Simulation summary

[rev-vdW-DF2] C_Mo defect 4.6 Å below the Mo(100) surface, off-site relaxation of C (remark: this method missed its lab check on pure metals): substitution energy of C for Mo (C referenced to gas-phase CH4 minus 2 H2, Mo to solid Mo) = 3.62 eV